Calculated properties

Formula; Space group; System; Theory; Remark; Result
ZrAs2; Pnma; +4.5% biaxial strain in the (100) plane, other dimensions held; PET-OMAD-S (machine-learned potential); -; "energy relative to the unstrained cell 56.98 meV/atom; mean in-plane stress, positive in tension 9.842 GPa"
CsCl-type CoSi; -; +3.6% (111) biaxial strain; DFT (r2SCAN); -; magnetic moment 0.47 μB per atom
tetragonal Zn2SiO4; I-42d; -1.5% (001) biaxial strain; DFT (r2SCAN); -; electron effective mass 0.35 electron masses
TaMo2ReS8; Pmm2; -1% biaxial strain in the (010) plane; rev-vdW-DF2; -; "energy relative to the unstrained cell 3.305 meV/atom; mean in-plane stress, positive in tension -2.810 GPa"
trigonal GaAl5P3As3; P3m1; -1% (0001) biaxial strain; DFT (r2SCAN); -; calculated band gap 1.60 eV
tetragonal Ca5Ge3H; I4/mcm; [100], [001] shear strain component = +4.5%; PBE+D3(BJ); doubtful; density of states within about 0.4 eV of the Fermi level 0.421 states/eV per atom
monoclinic Co-Mn compound CoMn; C2/m; -; DFT (PBE); -; volume 11.4 Å³ per atom
tetragonal niobium tantalum carbide (NbTaC2); P4/mmm; -; MACE-MPA-0 (machine-learned potential); without LO-TO splitting; highest zone-center phonon 538 cm⁻¹